Simulation summary

the aqueous cleavage of the Si-O bond of Si(NH2)2(OH)-OSiH3 (a cluster model of silicon oxynitride) by water (helped by H3PO4), 3 further explicit waters, etchant at 1 mol/L, associative path; LC-ωPBE-D3(BJ)/SMD//B3LYP-D4 (remark: this method missed its lab check; the change with temperature is unreliable; probably overstates the barrier, as another protonated group would leave first); log10 of the reaction rate per bond in 1/s from the Eyring equation at 80 °C with 1 M etchant: 4.1; log10 of the reaction rate per bond in 1/s from the Eyring equation at 160 °C with 1 M etchant: 5.5
amorphous SiO₂ with an amorphous HfO₂ overlayer, Si atom (bonded to 3 O at 1.69 to 1.78 Å; 1.5 Å from the defect's centre; 2.1 Å into the amorphous SiO2 from the interface) at an O vacancy (charge -1; spin moment 1 μB; 3.1 Å into the amorphous SiO2 from the interface) in a stack; PBEsol ΔSCF on HSE06 geometries (remark: atoms' shifts narrowly missed their lab check; one small model of the interface; the frozen core made Si's shifts 12% too large in test molecules); Si 2p final-state shift, referenced to the mean peak position in the interior of the pristine amorphous SiO₂: -0.95 eV
amorphous In-Ga-Zn oxide (In:Ga:Zn = 1:3:2), H atom (neighbours Ga at 1.55 Å (which has 3 O); nearest O at 2.48 and 2.49 Å) at an O vacancy holding one H (charge 0; as H on metal; the missing O was bonded to 2 Ga and 1 Zn; nearest metals Zn at 1.4 Å, Ga at 1.9 Å, Ga at 2.3 Å, Zn at 3.1 Å and Zn at 3.7 Å); LAK on r²SCAN geometries (remark: a learned potential made the glass; this form is never the stable one in HSE06); integrated s spin density within the atom's PAW sphere: 0.000 electrons
MgO [Fm-3m], vacancy of Mg next to interstitial H, in its lowest form at each charge; DD-r²SCAN (remark: the supercell may bias an open shell's anisotropy; not checked against measurements); lowest principal value of the force dipole tensor at defect charge q = +1, Fermi level at the top of the valence band (positive when it dilates the crystal): 1.3 eV; middle of the three eigenvalues of the elastic dipole P, charge state q = +1, Fermi level pinned at the VBM, P > 0 for expansion: 5.2 eV; largest principal elastic dipole component, q = +1, Fermi level referenced to and set at the VBM (positive sign for lattice dilation): 5.2 eV
gas-phase reaction AlH2(NMe2) → AlH + HNMe2; ωB97M-V//PBE0-D3(BJ) (remark: not checked against measurements); ΔH_rxn at 298 K: 208.8 kJ mol⁻¹; reaction free energy at 298 K and 1 bar: 165 kJ mol⁻¹; reaction free energy at 500 K and 1 bar: 136 kJ mol⁻¹; reaction free energy at 700 K and 1 bar: 108 kJ mol⁻¹
SiO₂(101) (α-cristobalite, single SiOH: 4.9 nm⁻²), B atom (in C6H19BHfN3O2; bonded to 2 O, and to O of the surface) of the adsorbed product of the step B-O-H* + Hf(NMe2)4 → B-O-Hf(NMe2)3* + HNMe2 (earlier: BCl3 binds at O-H and loses Cl as HCl, then H2O replaces the grafted group's Cl with OH, releasing HCl (twice)), coverage 0.61 per nm²; r²SCAN on r²SCAN+rVV10 geometries (remark: the product may have lower forms); ground-state partial charge on B from Bader analysis: 2.37 e
clean Ru(0001), bis(ethylcyclopentadienyl)ruthenium adsorbed on a full inhibitor layer of acetic acid (bound by AcOH → C2H3O2* + ½ H2; 7.6 per nm²), 1.57 nm² cell; optB88-vdW//r²SCAN+rVV10 (remark: not checked against measurements); E_ads of the molecule (negative = bound): -0.63 eV
amorphous 5:1:6 indium-gallium-zinc oxide, Zn atom (bonded to 4 O; 3.56 Å from the defect) at interstitial H (charge -1; as a hydroxyl; nearest metals Zn at 2.4 Å, Zn at 2.5 Å, In at 2.7 Å, Zn at 2.9 Å and Zn at 3.3 Å); DFT-r2SCAN (remark: not checked against measurements; a learned potential made the glass; it may ionize in a larger cell; metals trap two of the electrons, and in HSE06 such forms are almost never as stable as charge +1; without the cell's charged background, about 0.2 eV higher per unit of positive charge; with the core hole its sign may differ); initial-state Zn 1s core-level binding energy shift relative to the Zn average in the defect-free film: 0.30 eV; Zn 1s binding energy shift without final-state effects, relative to the same atom in the absence of the defect: 0.23 eV
[Ru(C₃H₄N₂)₂(H₂O)₄]3+ in water, octahedral, doublet, ligand bound by 2 ring N, protonated at ring N ×2; ligand, in any protonation state: pyrazole; B3LYP-D4/C-PCM with no outer waters; highest ν_harm: 3788 cm^-1
scission of SiH₂Cl* into SiHCl* and H* on the (011) face of PtSi terminated by Si (axes b < a < c); optB88-vdW//rev-vdW-DF2 (remark: the same calculation in rev-vdW-DF2 missed its lab check); energy barrier for the surface reaction from the adsorbed initial state: 0.58 eV
gaseous HfMe3, name: trimethylhafnium; ωB97X-D3(BJ); Hirshfeld charge of the hafnium atom: 0.63 e; Hirshfeld charge per methyl ligand: -0.21 e; Hirshfeld spin density on Hf: 0.92; unpaired spin population on each methyl ligand from Hirshfeld analysis: 0.03
atomic O on the Ru/Si-terminated CsCl-type RuSi(110) surface, the most weakly bound atom of an adsorbed layer of 5.5 O atoms/nm² (4 per cell), with the others left on the surface, most stable site; rev-vdW-DF2 (remark: the layer reconstructs the surface, and other reconstructions may be lower); O vibrational frequency (lowest of three modes, frozen lattice): 344 cm^-1; intermediate frequency among the three frozen-host vibrational modes of the oxygen atom: 417 cm^-1; frequency ν of the stiffest of the three localized O modes with the host held fixed: 715 cm^-1
free-standing (001) slab of tetragonal (P42/nmc) ZrO₂ with 6 cation layers, indexed on a 3.6 × 3.6 × 5.2 Å cell, with 2 HCl taken up on each face per 26 Å² cell; r²SCAN+rVV10 (remark: not checked against measurements; sensitive to the arrangement of H); abs(E_vac(top face) − E_vac(bottom face)): 0.00 eV; IE shift vs. bare film (from bulk E_v, avg. of both faces): 1.10 eV
*CH₃CH₂CH → *CH₃CH₂C + *H on Al₃Ta(110) (Al-terminated); rev-vdW-DF2 (remark: not checked against measurements); reaction energy relative to isolated adsorbed species, without coadsorbate interactions: 0.55 eV
Co(CO)₃ + SiH₃ dissociation channel of the isolated Co(SiH₃)(CO)₃ molecule; B2GP-PLYP-D3(BJ)//ωB97X-D3(BJ) (remark: not checked against measurements; the double hybrid and the other functionals disagree; spin-contaminated); bond dissociation energy D_0: 4.14 eV
bare InP(001)(2×4) mixed-dimer surface, reaction SiH4(g) → SiH3* + H* (dissociative adsorption; SiH3 goes to the P atom and H to the In atom) at the two atoms of one dimer (bare In and bare P), 2.77 nm² cell; transition-state theory on RPBE//r²SCAN+rVV10 (remark: r2SCAN+rVV10 missed its lab check on barriers); log10 of the gas-surface reaction rate in s⁻¹ per free site at a reactant gas pressure of 1 Torr and 400 °C: -4.3; log10 of the gas-surface reaction rate in s⁻¹ per free site at a reactant gas pressure of 1 Torr and 550 °C: -2.9; log10 of the gas-surface reaction rate in s⁻¹ per free site at a reactant gas pressure of 1 Torr and 700 °C: -1.9